Simulation summary

Q: What does r²SCAN+rVV10 give for the band of the scissor of OH2 bonded to La (one mode per cell) at the reacting site before the step La-O-H* + HfCl4 → La-O-HfCl3* + HCl (earlier: LaCp3 binds at O-H and loses Cp as CpH, then H2O replaces the grafted group's Cp with OH, releasing CpH (twice)) on low-cristobalite SiO2(101) (single-silanol coverage: 4.9 nm⁻²) (cell area 1.6 nm²) (remark: not checked against measurements; other bonds also changed, which the equation doesn't show)?
A: The infrared intensity (per cell, field normal to the surface) is 36 km/mol.